r2SCAN+D3(BJ) run on Al₆PAs₅ [C2], (100) slab, 12.0 Å thick layer (remark: doubtful: it includes the strain energy of another functional's geometry) finished: surface energy = 1.0 J/m2
SevenNet-0 (machine-learned potential) run on MgCdS₂ [R3m], (11-20) slab, 4.1 Å thick layer finished: surface energy = 0.4 J/m2
PET-OMat-S (machine-learned potential) run on CrGe₂ [Pnma], (001) slab, 8.2 Å thick layer finished: surface energy = 1.6 J/m2
PET-OMat-S (machine-learned potential) run on ScInZnSe₃ [P2₁/m], (001) slab, 9.7 Å thick layer finished: surface energy = 0.3 J/m2
GGA-PBEsol run on BaRhIn2 [Cmcm], (001) surface, 4.0 Å film finished: surface energy = 1.0 J/m2
r²SCAN run on Ba₄PBiO [I4mm], (100) slab, 5.1 Å thick layer finished: surface energy = 0.4 J/m2
HISS run on IrNiCuAl [F-43m], (110) slab, 6.2 Å thick layer (remark: doubtful: it includes the strain energy of another functional's geometry) finished: surface energy = 2.2 J/m2
HSEsol run on Fe₃PtNi₂ [P4/mmm], (110) slab, 7.3 Å thick layer (remark: doubtful: it includes the strain energy of another functional's geometry) finished: surface energy = 2.4 J/m2